DFT results

Calculations on Sr2CoO4 [Ama2] with r2SCAN+U yield a crystal density of 4.55 g/cm³ and a ΔE vs. competing phases of 37 meV/atom.

With r2SCAN+rVV10, we obtain for Rb2Mn3SnAs4 [Cm] a magnetic moment per atom of 0.00 μB/atom.

Calculations on CsWCl5 [P4/m] with r2SCAN+U yield a magnetic moment per atom of 0.00 μB/atom.

Calculations on Tl2VF6 [I4/mmm] with r2SCAN+U yield a volume per atom of 17.2 A^3/atom.